## an S vacancy with added 2 H near the interface of amorphous HfO2 on monolayer WS2, 1.5 Å into the monolayer WS2 from interface 1
HISS results
remark: one site in one model; the passivant doesn't stay bonded at the defect; its depth differs with its charge; not checked against measurements
binding energy (positive if bound) relative to 2 free H atoms (Fermi level at the VBM of monolayer WS2): 8.69 eV
binding energy (positive if bound) relative to 2 free H atoms (Fermi level at mid-gap of monolayer WS2): 6.54 eV

## complex of one oxygen vacancy and 2 hydrogen atoms near the a-HfO2/a-SiO2 interface, a-HfO2 side of interface 1, d = 2.7 Å
r²SCAN results
remark: one site in one model; includes a wider rearrangement of the stack; a lower structure may be missing; the passivant doesn't stay bonded at the defect; not checked against measurements
total binding energy with respect to 2 isolated H atoms (positive = stable), Fermi level at the a-HfO2 valence band edge: 8.55 eV

## an O vacancy with added 2 H near the interface of SiO2 on 4H-SiC(11-20), 0.6 Å into the amorphous SiO2 from interface 1
HISS results
remark: one site in one model; the passivant doesn't stay bonded at the defect; not checked against measurements
energy released on binding 2 free H atoms at constant charge 0: 5.89 eV
binding energy (positive if bound) relative to 2 free H atoms (Fermi level at mid-gap of 4H-SiC): 5.89 eV
binding energy (positive if bound) relative to 2 free H atoms (Fermi level at the CBM of 4H-SiC): 5.89 eV

## V_O + 2H defect close to the HfO2/Si(001) interface, depth 6.5 Å into a-HfO2 above interface 1, the upper Si(001) face
r²SCAN results
remark: one site in one model; not checked against measurements
energy released on binding 2 free H atoms at constant charge 0: 5.98 eV
energy to remove 2 H atoms to the free-atom limit, Fermi level at the bottom of the Si conduction band: 5.59 eV

## regular Ge-Ge bond with added 2 H near the interface of GeO2 on Ge(001) (model 2), 0.0 Å on the germanium side of interface no. 1
HSE06 results
remark: one site in one model; the defect moves or rebonds away from this site; not checked against measurements
energy released on binding 2 free H atoms at constant charge 0: 4.75 eV
E_bind (positive = bound) referenced to 2 H atoms in vacuum, EF = EV of Ge: 4.75 eV
binding energy of 2 H atoms with respect to free atoms, positive for bound, Fermi level at the middle of the Ge band gap: 4.75 eV
energy to remove 2 H atoms to the free-atom limit, Fermi level at the bottom of the Ge conduction band: 4.75 eV

## complex of one oxygen vacancy and 2 hydrogen atoms near the a-Al2O3/a-InGa3Zn2O8 interface, a-Al2O3 side of interface 1, d = 0.7 Å
HSE06 results
remark: one site in one model; includes a wider rearrangement of the stack; an unsure charge correction; a lower structure may be missing; the passivant doesn't stay bonded at the defect; a nearby site is lower; a lower state of another sort isn't counted; not checked against measurements
binding energy against dissociation into 2 free H atoms (positive = bound), at EF = EC of amorphous InGa3Zn2O8: 4.94 eV